Calculated properties

When Rh single atom + V_Se(top) in free-standing 1T-HfSe2 monolayer is calculated with r2SCAN+rVV10 (remark: this method missed its lab check), the binding energy at the most stable site, relative to the free atom (positive = bound) is 5.62 eV, the E_f at the lowest-energy site (μ_Rh = bulk Rh) is 0.17 eV and the relative energy of the deepest site (zero: adatom on pristine sheet) is -1.52 eV. We ran harmonic transition-state theory on r2SCAN+rVV10//rev-vdW-DF2 on the reaction Al(N(CH3)2)(CH3)2* → Al(CH3)2* + N(CH3)2* on Mo(110) (remark: the same calculation in rev-vdW-DF2 missed its lab check on barriers) and found that its log₁₀ of the forward rate constant kf (s⁻¹) at 200 °C is 7.8, its log₁₀ of the forward rate constant kf (s⁻¹) at 300 °C is 8.6, its log₁₀ of the forward rate constant kf (s⁻¹) at 400 °C is 9.2, its common logarithm of the rate constant of the back reaction in s⁻¹ per site, at 300 °C and unit coverages is 7.4 and its log₁₀ of the surface reaction probability per collision from the gas phase at 300 °C is 0.0. We ran r2SCAN+rVV10 on a C atom (in C2H6Al; bonded to 3 H and Al; C-Al 2.00 Å) of reacted AlMe2Cl (split into C2H6Al (on O) and Cl (on Zn)) on (0001) face of wurtzite-structure ZnO after hydroxylation, carrying 5.6 OH bridges per nm² (coverage 0.92 per nm²) (remark: the slab has an unscreened polarization field; other products may be lower) and found that its minimum C–H bond length is 1.09 Å, its d_max(C–H) is 1.10 Å and its vertical distance above the highest heavy atom of the adsorbate-free surface is 1.1 Å. When the aluminum-hydrogen pair (Al_C–H_i) in cubic diamond (C) (charge 0, Cs symmetry, local vibrational mode: the 2nd highest of 2) is calculated with r²SCAN, the change in harmonic wavenumber upon deuteration at the defect's H site is -553.0 cm-1, the ratio of harmonic wavenumbers before and after replacing the H atom in the defect with deuterium is 1.335 and the ¹²C→¹³C isotope shift of the harmonic frequency for one C atom 1.10 Å from the defect's H is -7.2 cm-1. We ran RPBE//rev-vdW-DF2 on C2H5 on W(110) (remark: the same calculation in rev-vdW-DF2 missed its lab check) and found that its formation energy relative to CH4(g) and H2(g) is 1.29 eV. We ran ωB97M-V//ωB97X-D3(BJ) on the gas-phase dissociation IrCp(SMe2) → IrCp + Me2S (remark: not checked against measurements; a ground state's spin is unsure) and found that its BDE(0 K) is 2.00 eV. We ran LAK on r2SCAN geometries on a Zn atom (bonded to 4 O; 2.66 Å from the defect) at an O vacancy (charge +2; the missing O was bonded to 3 In and 1 Zn; nearest metals In at 2.2 Å, In at 2.6 Å, Zn at 2.7 Å, In at 2.7 Å and In at 3.3 Å) in a-In–Ga–Zn–O with cation ratio In:Ga:Zn = 2:1:1 (remark: such values missed their lab check; a learned potential made the glass; includes a lasting rearrangement of the glass) and found that its ⁶⁷Zn quadrupolar coupling constant C_Q is -28.2 MHz. When PH on Ru(0001) is calculated with RPBE//rev-vdW-DF2 (remark: the same calculation in rev-vdW-DF2 missed its lab check), the formation energy relative to PH3(g) and H2(g) is -1.74 eV. We ran r²SCAN on C on B's site in BN (space group F-43m) (charge +1) and found that its onsite force constant Φii of the carbon atom along any direction is 39.5 eV/Å². When an O atom (neighbours Zn at 1.94 Å (which has 5 O), Zn at 2.00 Å (4 O), In at 2.06 Å (5 O), Zn at 2.20 Å (6 O); 3.27 Å from the defect) at an O vacancy holding one H (charge -1; as H on metal; the missing O was bonded to 3 In and 1 Ga; nearest metals In at 2.1 Å, In at 2.3 Å, Ga at 2.4 Å, In at 2.6 Å and Ga at 3.7 Å) in amorphous-phase InGaZnO4 is calculated with HSE06 on r2SCAN geometries (remark: such values missed their lab check; a learned potential made the glass; metals trap two of the electrons, and in HSE06 such forms are almost never as stable as charge +1), the ¹⁷O QCC (C_Q) is -3.71 MHz and the asymmetry ηQ of the quadrupole coupling tensor is 0.62. When an O atom (bonded to 4 In and 1 Zn; 3.47 Å from the defect) at an O vacancy holding one H (charge -1; as H on metal; the missing O was bonded to 3 In; nearest metals In at 1.9 Å, In at 2.0 Å, In at 2.4 Å, In at 2.7 Å and Zn at 4.0 Å) in a-In-Zn-O (cation ratio In:Zn = 5:1) is calculated with HSE06 on r2SCAN geometries (remark: such values missed their lab check; a learned potential made the glass; the structure isn't a minimum in HSE06; it may ionize in a larger cell; metals trap two of the electrons, and in HSE06 such forms are almost never as stable as charge +1; the sign means little, as η is near 1), the ¹⁷O QCC (C_Q) is 1.55 MHz. When the reaction Ga* + 3 F* + 2 Sn(acac)2(g) → Ga vacancy + GaF(acac)2(g) + 2 SnF(acac)(g) at a top Ga atom (originally bonded to 5 F) on amorphous form of GaF3 (1.39 nm² cell) is calculated with HSE06-D3(BJ)//r2SCAN+rVV10 (remark: r2SCAN+rVV10 missed its lab check on which materials etch; one site of one small amorphous model), the overall reaction energy per atom removed is 1.26 eV.